Calculated properties

compound & symmetry & system & method & remark & result \\
\hline
InGa3Al4As8 & C2 & neutral Ga vacancy (site 2 of 2), 32-atom cell & HSE06 & - & computed largest energy gap near the Fermi level 1.005 eV; computed HOMO-LUMO energy gap ΔE$_{HL}$ 0.000 eV \\
HfPtSe2Te2 & - & neutral Hf vacancy in a sheet, 36-atom cell, from the pure elements & GAM & doubtful: it includes the strain energy of another functional's geometry & energy of formation 3.00 eV \\